First-principles data

formula, case, method, remark, d(Si–C) between the attacked and leaving atoms [Å], internuclear distance r between the attacked silicon and the chlorine of the attacking molecule [Å], Cl(molecule)–H(transferred) distance [Å], leaving C–transferred H separation [Å]
hydrogenated amorphous silicon carbide (SiC:H) with 42% H (modelled as Si40C44H60), "reaction Si-C + HCl → Si-Cl + H-C of one molecule with one Si-C bond, at one 1.9 Å bond picked for a low transition state, with the attacked Si bonded to 4 C, and the leaving C to 4 Si at angles of 84°, 104° and 136° to the bond, in the product", r²SCAN+rVV10, the glass is a bond-switching model, 3.07, 2.18, 2.23, 1.09